LDA predicts that platinum (Pt) has a density of states within about 0.4 eV of the Fermi energy of 1.480 states/eV per atom.
HSE06 gives monoclinic Au2In2Sn(010) (P2_1/m, No. 11) (7.1 Å film) a work function of 4.36 eV.